Simulation summary

Calculations on C on O's site near the interface of amorphous Al2O3 on β-Ga2O3(-201) (3.4 Å on the β-Ga2O3 side of interface 1) with HISS (remark: one site in one model; includes a wider rearrangement of the stack; an unsure charge correction; its depth differs with its charge; the same calculation in HSE06 missed its lab check) yield an ε(+4/+2) − E_VBM(β-Ga2O3) of 3.51 eV. Calculations on an O vacancy with added N near the interface of amorphous SiO2 on β-Ga2O3(-201) (1.0 Å into the β-Ga2O3 from interface 1) with r²SCAN (remark: one site in one model; a metastable level in HSE06; includes a wider rearrangement of the stack; the same calculation in HSE06 missed its lab check) yield an ε(+2/+1) − E_VBM(β-Ga2O3) of 0.83 eV and an ε(+1/0) − E_VBM(β-Ga2O3) of 0.33 eV.